HISS run on monoclinic HfO2 (P21/c), Si on Hf's site, net spin 1 μB at charge +1 and 0 μB at charge 0 (remark: the host also self-traps holes; such values missed their lab check) finished: vertical photoionization energy (hole release from charge +1) = 2.78 eV